C in an interstitial position (C$_{i}$) in low quartz (silicon(IV) oxide) (charge -1, C1 symmetry, local vibrational mode: the 2nd highest of 2, an asymmetric Si-C-Si stretch, in a phonon gap) was studied in DFT-r2SCAN, where its proportion of the vibrational mode's kinetic energy localised on the carbon of the defect equals 0.34, its fractional contribution to the mode kinetic energy from an O atom in the neighbourhood of the defect equals 0.27, its fraction of the mode's kinetic energy on a Si atom 1.82 Å from the defect's C atom equals 0.09, its fraction of the mode's kinetic energy on a Si atom 1.81 Å from the defect's C atom equals 0.06 and its polar angle θ of the displacement relative to c (defect C) equals 56 °.
The H-B pair (H$_{i}$–B$_{Ge}$) in zinc-blende SiGe (an ordered alloy, charge 0, C3v symmetry, local vibrational mode: the 5th highest of 6, 2-fold degenerate, in a phonon gap) was studied in DFT-r2SCAN, where its kinetic energy fraction of the mode localised on the largest contributor of the 3 Si neighbours at 2.08 Å from the defect B equals 0.15, its kinetic energy fraction of the mode localized on the 2nd largest contributor of the 3 Si neighbors at 2.08 Å from the defect B equals 0.15, its 3rd highest kinetic energy distribution (KED) fraction among the 3 silicon atoms 2.08 Å from the defect's boron equals 0.14, its proportion of the vibrational mode's kinetic energy localised on the boron of the defect equals 0.12, its fractional contribution of a nearby germanium atom to the kinetic energy of the mode (greater of 2 such contributions) equals 0.04 and its fractional contribution of a nearby germanium atom to the kinetic energy of the mode (lesser of 2 such contributions) equals 0.04.